Calculated properties

AgYTe2 (P2/m, No. 10) | MACE-MPA-0 (machine-learned potential) | bulk modulus K 29 GPa